Crystal  Symmetry  Case  Method  Result
BeZn4S5  R3m  -  PET-OMAD-S (machine-learned potential)  heat of formation -0.86 eV atom⁻¹
BaPt2Zn2  I4/mmm  at 3 GPa  DFT (r2SCAN)  a 4.308 angstrom; length of lattice vector c 10.92 angstrom; density 10.79 g/cc; mean distance to the closest neighbouring atom 2.714 angstrom; minimum first-shell coordination distance d_min of Pt 2.560 angstrom; longest Pt–neighbour distance in the first coordination sphere 2.692 angstrom